Computed values

dried amorphous SiO2, with strained, exposed Si and 1.4 free OH per nm², C atom (in C7H5CoO2; bonded to O and Co) of reacted CoCp(CO)2 (inserted into a surface Si-O bond), coverage 0.69 per nm² by r2SCAN ΔSCF on r2SCAN+rVV10 geometries (remark: its lab check passed, but had no case like this; one small patch, and a learned potential made the glass; the surface is metastable, as it has a lower form; other products may be lower; less sure, as electrons probably drifted into a level that the hole pulls down) => carbon 1s ionisation energy referred to the adsorbate-free surface's vacuum level after calibration against a single measured line 293.35 eV